[r²SCAN] amorphous In-Ga oxide (In:Ga = 1:5), O atom (bonded to 3 Ga at 1.83 to 2.00 Å), defect-free, quenched sample 7 (remark: such values missed their lab check; a learned potential made the glass): ¹⁷O C_Q = 4.75 MHz, electric field gradient asymmetry parameter = 0.49
[HSE06 on r2SCAN geometries] a-In–Ga–Zn–O with cation ratio In:Ga:Zn = 3:2:1, O atom (bonded to 1 In, 1 Ga and 2 Zn; 3.32 Å from the defect) at interstitial H (charge -1; as H on metal; nearest metals In at 1.8 Å, Ga at 2.5 Å, Zn at 2.7 Å, In at 3.0 Å and Ga at 3.1 Å) (remark: such values missed their lab check; a learned potential made the glass; usually not the lowest form at this charge): ¹⁷O C_Q = 3.08 MHz
[HSE06 on r2SCAN geometries] a-In–Ga–Zn–O with cation ratio In:Ga:Zn = 3:1:1, O atom (bonded to 3 In and 1 Zn; 2.65 Å from the defect) at an O vacancy holding one H (charge +1; as H on metal; the missing O was bonded to 2 In, 1 Ga and 1 Zn; nearest metals Ga at 1.8 Å, Zn at 2.3 Å, In at 2.6 Å, In at 2.9 Å and In at 3.1 Å) (remark: such values missed their lab check; a learned potential made the glass): ¹⁷O C_Q = 3.32 MHz
[LAK on r2SCAN geometries] amorphous In-Ga-Zn oxide (In:Ga:Zn = 1:2:1), O atom (bonded to 1 In, 1 Ga and 1 Zn; 4.00 Å from the defect) at interstitial H (charge -1; as H on metal; nearest metals Ga at 1.6 Å, Ga at 1.8 Å, Ga at 2.8 Å, In at 3.0 Å and Ga at 3.2 Å) (remark: such values missed their lab check; a learned potential made the glass; usually not the lowest form at this charge): ¹⁷O C_Q = 5.06 MHz
[HSE06 on r2SCAN geometries] a-In–Ga–Zn–O with cation ratio In:Ga:Zn = 1:3:6, O atom (bonded to 1 In and 3 Zn; 2.82 Å from the defect) at an O vacancy holding two H (charge 0; as two H on metals; the missing O was bonded to 1 Ga and 3 Zn; nearest metals Ga at 1.6 Å, Zn at 2.1 Å, Zn at 2.2 Å, Zn at 2.7 Å and Zn at 3.4 Å) (remark: such values missed their lab check; a learned potential made the glass): ¹⁷O C_Q = 1.60 MHz
[HSE06 on r2SCAN geometries] amorphous In-Ga-O with In:Ga = 2:1, O atom (bonded to 2 In and 1 Ga; 3.28 Å from the defect) at an O vacancy holding two H (charge 0; as two H on metals; the missing O was bonded to 2 In and 1 Ga; nearest metals Ga at 1.9 Å, In at 2.0 Å, In at 2.1 Å, In at 3.4 Å and In at 3.8 Å) (remark: such values missed their lab check; a learned potential made the glass; the structure isn't a minimum in HSE06; includes a lasting rearrangement of the glass): ¹⁷O C_Q = 5.70 MHz
[HSE06 on r2SCAN geometries] a-In–Ga–Zn–O with cation ratio In:Ga:Zn = 2:1:3, O atom (bonded to 2 In and 2 Zn at 1.97 to 2.28 Å), defect-free, quenched sample 5 (remark: such values missed their lab check; a learned potential made the glass): ¹⁷O C_Q = -3.59 MHz
[HSE06 on r2SCAN geometries] amorphous In-Ga oxide (In:Ga = 1:1), O atom (bonded to 1 In and 2 Ga; 3.49 Å from the defect) at interstitial H (charge +1; as a hydroxyl; nearest metals Ga at 2.3 Å, Ga at 2.4 Å, Ga at 2.7 Å, Ga at 2.8 Å and In at 2.9 Å) (remark: such values missed their lab check; a learned potential made the glass): ¹⁷O C_Q = 6.25 MHz
[HSE06 on r2SCAN geometries] amorphous In-Ga-O with In:Ga = 3:1, O atom (bonded to 3 In and 1 Ga at 2.10 to 2.28 Å), defect-free, quenched sample 5 (remark: such values missed their lab check; a learned potential made the glass; the sign means little, as η is near 1): ¹⁷O C_Q = 3.33 MHz
[HSE06 on r2SCAN geometries] a-In–Ga–Zn–O with cation ratio In:Ga:Zn = 2:3:1, O atom (bonded to 1 Ga and 2 Zn; to 1 In, 1 Ga and 2 Zn without the defect; 3.01 Å from the defect) at interstitial H (charge +1; as a hydroxyl; nearest metals Ga at 2.3 Å, Ga at 2.5 Å, Ga at 2.5 Å, Ga at 2.9 Å and Zn at 3.0 Å) (remark: such values missed their lab check; a learned potential made the glass; includes a lasting rearrangement of the glass; the sign means little, as η is near 1): ¹⁷O C_Q = -3.27 MHz
[HSE06 on r2SCAN geometries] amorphous In-Zn-O with In:Zn = 1:2, O atom (bonded to 2 In and 2 Zn; 3.00 Å from the defect) at interstitial H (charge -1; as H on metal; nearest metals Zn at 1.7 Å, Zn at 1.8 Å, In at 2.9 Å, Zn at 3.0 Å and Zn at 3.2 Å) (remark: such values missed their lab check; a learned potential made the glass; usually not the lowest form at this charge): ¹⁷O C_Q = 2.39 MHz
[LAK on r2SCAN geometries] amorphous In-Zn oxide (In:Zn = 5:1), O atom (bonded to 2 In and 2 Zn; 3.30 Å from the defect) at an O vacancy holding one H (charge +1; as H on metal; the missing O was bonded to 2 In and 2 Zn; nearest metals Zn at 1.9 Å, In at 2.2 Å, In at 2.3 Å, Zn at 2.7 Å and In at 3.8 Å) (remark: such values missed their lab check; a learned potential made the glass): ¹⁷O C_Q = 1.16 MHz
[r²SCAN] amorphous Ga-Zn-O with Ga:Zn = 1:2, O atom (bonded to 1 Ga and 3 Zn at 1.84 to 2.14 Å), defect-free, quenched sample 4 (remark: such values missed their lab check; a learned potential made the glass): ¹⁷O C_Q = -1.55 MHz, electric field gradient asymmetry parameter = 0.15
[HSE06 on r2SCAN geometries] amorphous In-Zn oxide (In:Zn = 1:5), O atom (bonded to 1 In and 3 Zn; 3.01 Å from the defect) at an O vacancy holding one H (charge +1; as H on metal; the missing O was bonded to 1 In and 3 Zn; nearest metals In at 2.0 Å, Zn at 2.1 Å, Zn at 2.3 Å, Zn at 3.1 Å and Zn at 3.2 Å) (remark: such values missed their lab check; a learned potential made the glass): ¹⁷O C_Q = -1.86 MHz
[r²SCAN] a-In–Ga–Zn–O with cation ratio In:Ga:Zn = 5:1:3, O atom (bonded to 2 In and 2 Zn; 2.49 Å from the defect) at interstitial H (charge +1; as a hydroxyl; nearest metals Zn at 2.6 Å, In at 2.6 Å, In at 2.7 Å, In at 2.7 Å and In at 2.8 Å) (remark: such values missed their lab check; a learned potential made the glass): ¹⁷O C_Q = -1.38 MHz, electric field gradient asymmetry parameter = 0.83
[HSE06 on r2SCAN geometries] amorphous Ga-Zn oxide (Ga:Zn = 5:1), O atom (bonded to 3 Ga; 3.02 Å from the defect) (the higher in coupling of 2 such) at an O vacancy with one H 2.0 Å away (charge -1; as H on metal; the missing O was bonded to 3 Ga; the metals nearest to the vacant site are Ga at 1.2 Å, Ga at 1.5 Å, Ga at 2.9 Å, Ga at 3.3 Å and Ga at 3.5 Å) (remark: such values missed their lab check; a learned potential made the glass; metals trap two of the electrons; includes a lasting rearrangement of the glass): ¹⁷O C_Q = 6.29 MHz
[r²SCAN] amorphous Ga-Zn-O with Ga:Zn = 2:1, O atom (bonded to 2 Ga and 1 Zn; 3.14 Å from the defect) at interstitial H (charge -1; as a hydroxyl; nearest metals Ga at 2.4 Å, Ga at 2.6 Å, Ga at 2.9 Å, Zn at 3.0 Å and Ga at 3.1 Å) (remark: such values missed their lab check; a learned potential made the glass; metals trap two of the electrons): ¹⁷O C_Q = -2.81 MHz, electric field gradient asymmetry parameter = 0.78
[HSE06 on r2SCAN geometries] a-In–Ga–Zn–O with cation ratio In:Ga:Zn = 1:4:1, O atom (bonded to 1 In and 2 Ga; 2.83 Å from the defect) (the higher in coupling of 2 such) at interstitial H (charge -1; as H on metal; nearest metals Ga at 1.6 Å, Zn at 2.7 Å, Ga at 3.1 Å, Ga at 3.2 Å and Zn at 3.3 Å) (remark: such values missed their lab check; a learned potential made the glass; usually not the lowest form at this charge): ¹⁷O C_Q = 4.92 MHz
[HSE06 on r2SCAN geometries] amorphous Ga-Zn oxide (Ga:Zn = 1:5), O atom (bonded to 4 Zn; 3.67 Å from the defect) at interstitial H (charge -1; as H on metal; nearest metals Zn at 1.6 Å, Zn at 1.8 Å, Zn at 3.1 Å, Zn at 3.2 Å and Ga at 3.3 Å) (remark: such values missed their lab check; a learned potential made the glass; usually not the lowest form at this charge): ¹⁷O C_Q = 2.11 MHz
[HSE06 on r2SCAN geometries] a-InGaZnO4 (cooling rate 270 K/ps), O atom (bonded to 2 Ga and 1 Zn; 3.03 Å from the defect) at interstitial H (charge -1; as a hydroxyl; nearest metals Zn at 2.3 Å, Zn at 2.4 Å, In at 3.0 Å, Ga at 3.0 Å and In at 3.0 Å) (remark: such values missed their lab check; a learned potential made the glass; metals trap two of the electrons, and in HSE06 such forms are almost never as stable as charge +1): ¹⁷O C_Q = 4.95 MHz
[r²SCAN] amorphous Ga-Zn oxide (Ga:Zn = 1:1), O atom (bonded to 1 Ga and 3 Zn; 2.69 Å from the defect) at interstitial H (charge -1; as H on metal; nearest metals Zn at 1.7 Å, Zn at 1.7 Å, Ga at 3.1 Å, Ga at 3.2 Å and Ga at 3.4 Å) (remark: such values missed their lab check; a learned potential made the glass; usually not the lowest form at this charge): ¹⁷O C_Q = 3.15 MHz, electric field gradient asymmetry parameter = 0.78
[LAK on r2SCAN geometries] a-In–Ga–Zn–O with cation ratio In:Ga:Zn = 1:1:4, O atom (bonded to 1 In, 1 Ga and 1 Zn; 3.29 Å from the defect) at an O vacancy (charge 0; the missing O was bonded to 3 Zn; nearest metals Zn at 1.6 Å, Zn at 1.7 Å, Zn at 2.1 Å, Zn at 3.0 Å and Zn at 3.0 Å) (remark: such values missed their lab check; a learned potential made the glass): ¹⁷O C_Q = 4.23 MHz
[r²SCAN] amorphous In-Zn-O with In:Zn = 1:3, O atom (bonded to 1 In and 3 Zn; 2.95 Å from the defect) at interstitial H (charge -1; as H on metal; nearest metals Zn at 1.6 Å, Zn at 1.7 Å, Zn at 2.7 Å, In at 2.9 Å and Zn at 3.2 Å) (remark: such values missed their lab check; a learned potential made the glass; usually not the lowest form at this charge; includes a lasting rearrangement of the glass; the sign means little, as η is near 1): ¹⁷O C_Q = 1.64 MHz, electric field gradient asymmetry parameter = 0.94
[LAK on r2SCAN geometries] amorphous In-Ga oxide (In:Ga = 1:2), O atom (bonded to 2 In and 2 Ga; to 2 In and 1 Ga without the defect; 2.70 Å from the defect) at interstitial H (charge -1; as a hydroxyl; nearest metals Ga at 2.4 Å, Ga at 2.6 Å, In at 2.7 Å, Ga at 2.9 Å and In at 2.9 Å) (remark: such values missed their lab check; a learned potential made the glass; metals trap two of the electrons, and in HSE06 such forms are almost never as stable as charge +1; includes a lasting rearrangement of the glass): ¹⁷O C_Q = -4.19 MHz
[HSE06 on r2SCAN geometries] amorphous In-Zn-O with In:Zn = 2:1, O atom (bonded to 3 In and 1 Zn at 2.10 to 2.23 Å), defect-free, quenched sample 3 (remark: such values missed their lab check; a learned potential made the glass): ¹⁷O C_Q = -2.36 MHz
[r²SCAN] amorphous In-Ga-Zn oxide (In:Ga:Zn = 10:1:1), O atom (bonded to 3 In at 2.08 to 2.13 Å), defect-free, quenched sample 5 (remark: such values missed their lab check; a learned potential made the glass): ¹⁷O C_Q = 4.31 MHz, electric field gradient asymmetry parameter = 0.61
[LAK on r2SCAN geometries] amorphous-phase Ga2O3, O atom (bonded to 3 Ga; 3.24 Å from the defect) at an O vacancy holding two H (charge 0; as two H on metals; the missing O was bonded to 3 Ga; nearest metals Ga at 1.9 Å, Ga at 2.2 Å, Ga at 2.6 Å, Ga at 2.7 Å and Ga at 2.9 Å) (remark: such values missed their lab check; a learned potential made the glass): ¹⁷O C_Q = 5.52 MHz
[HSE06 on r2SCAN geometries] amorphous In-Zn-O with In:Zn = 1:1, O atom (bonded to 4 In; 2.96 Å from the defect) at an O vacancy (charge 0; the missing O was bonded to 2 In and 2 Zn; nearest metals In at 1.7 Å, In at 2.0 Å, Zn at 2.1 Å, Zn at 2.5 Å and In at 3.6 Å) (remark: such values missed their lab check; a learned potential made the glass): ¹⁷O C_Q = 1.71 MHz
[r²SCAN] amorphous In-Ga-Zn oxide (In:Ga:Zn = 1:3:2), O atom (bonded to 1 In, 2 Ga and 1 Zn; to 1 In, 1 Ga and 1 Zn without the defect; 3.60 Å from the defect) at an O vacancy holding one H (charge +1; as H on metal; the missing O was bonded to 2 Ga and 2 Zn; nearest metals Zn at 1.7 Å, Ga at 1.9 Å, Ga at 2.3 Å, Zn at 2.4 Å and Ga at 3.4 Å) (remark: such values missed their lab check; a learned potential made the glass): ¹⁷O C_Q = -2.91 MHz, electric field gradient asymmetry parameter = 0.52